First-principles data

Task: estimate the r2SCAN meta-GGA result for iridium trioxide (IrO3) in R-3c.
Answer: a-axis lattice constant 4.807 angstrom, unit-cell parameter c 12.75 angstrom, density 9.377 g/cm^3 and mean NN distance 1.903 angstrom